Computed values

Crystal  Space group  Method  Shear modulus [GPa]  Modulus of elasticity in tension [GPa]
Cu₂Ti₄O  No. 227  r²SCAN  88  225